First-principles data

| Crystal | Space group | System | Theory | Remark | Result |
|---|---|---|---|---|---|
| monoclinic HfO2 | P21/c | Y on Hf's site next to a vacancy of O, charge -1, on the O site with 3 Hf at 2.04 to 2.14 Å, atom: Hf with 6 O at 2.05 to 2.36 Å, 2.0 Å from the defect | r2SCAN meta-GGA | the vacancy's electrons may be shared out unevenly | Bader charge of Hf (ground state) 2.01 e; change in the Bader charge of Hf (from the perfect crystal) -0.64 e |
| a-GaZnO (Ga:Zn = 1:1) | - | Zn atom (bonded to 4 O; 2.37 Å from the defect) at interstitial H (charge +1; as a hydroxyl; nearest metals Zn at 2.3 Å, Ga at 2.3 Å, Zn at 2.4 Å, Ga at 2.6 Å and Ga at 2.6 Å) | r2SCAN meta-GGA | such values missed their lab check; a learned potential made the glass | quadrupole coupling C_Q of ⁶⁷Zn 27.3 MHz; field-gradient asymmetry η 0.23 |
| wurtzite GaN | - | defect pair of In incorporated on the Ga sublattice and F incorporated on the N sublattice (InGa–FN), q = 0 | r2SCAN meta-GGA | such values missed their lab check | initial-state N 1s binding-energy shift from the perfect crystal (one atom 3.5 Å from the defect's centre) -0.04 eV |
| amorphous InGaZnO4 of low density (4.75 g/cm³) | - | O atom (neighbours Ga at 1.81 Å (which has 4 O), Zn at 1.89 Å (4 O), Zn at 1.93 Å (4 O)), defect-free, quenched sample 8, 1 eV broadening, energy scale calibrated to ZnO's measured peak | r2SCAN with half a core hole | not checked against measurements; a learned potential made the glass | peak cross-section of the O K-edge absorption (1st of 2 peaks) 0.83 Mb; peak cross-section of the O K-edge absorption (2nd of 2 peaks) 1.27 Mb |
| Cu | Fm-3m | solute Sb on the (100) surface, unreconstructed, with the step along [011], on the vicinal (9 -1 1) surface with terraces 11.4 Å wide, one Sb per 7.6 Å of step, relative to Sb in place of a top-layer Cu atom in the terrace's middle | r2SCAN+rVV10 on rescaled PBEsol geometries | not checked against measurements | site energy (in place of a step-edge Cu atom) -0.24 eV; site energy (in place of a top-layer Cu atom at the step's foot) 0.65 eV; site energy (attached to the step as an adatom, with the extra Cu atom at the bulk's energy) -0.05 eV; site energy (as an adatom on the terrace, with the extra Cu atom at the bulk's energy) 0.25 eV |
| amorphous Si3N4 with 4.3 NH2 and 4.3 NH per nm² | - | etch step (*N)3SiF + HCl(g) → (*N)2SiClF + *NH (HCl breaking the Si-N back bond), at the Si that starts bonded to F at 1.60, N at 1.73, N at 1.76 and N at 1.78 Å, whose 1.73 Å bond breaks, 1.16 nm² cell | HSE06-D3(BJ)//r2SCAN+rVV10 | not checked against measurements; one patch of a glass that a learned potential made; one site of one small amorphous model; the surface is metastable, as it has a lower form | reaction energy (from the separated reactants to the product, at the best site found) -1.40 eV |
| BH₂ coadsorbed with acac on Mo(110) (acac preadsorbed at 2.3 nm⁻²) | - | 1.75 nm² cell, acac: acetylacetonate | r2SCAN+rVV10//rev-vdW-DF2 | the same calculation in rev-vdW-DF2 missed its lab check on clean surfaces; the layer rearranges into a higher form than its reference, and a lower one may exist; the layer has a lower arrangement that the search missed | formation energy (against BH3(g) and H2(g)) -2.54 eV |
| monoclinic ZrO₂ | - | defect pair of Nb incorporated on the Zr sublattice and C incorporated on the O sublattice (NbZr–CO), charge -2, spin 1/2, on the O site with 4 Zr at a mean 2.21 Å, about C1 symmetry, nucleus: O with 2 Zr at 2.03 to 2.12 Å and 1 Nb at 2.11 Å, 2.11 Å from the atom with the most spin | DD-PBE0 on HSE06 geometries | - | isotropic ¹⁷O hyperfine coupling a 3.40 MHz; axial ¹⁷O hyperfine coupling b (A∥ = a + 2b) -1.90 MHz; quadrupole coupling eQVzz/h of ¹⁷O -1.13 MHz; net spin on the atom (in its Voronoi cell) 0.028 electrons |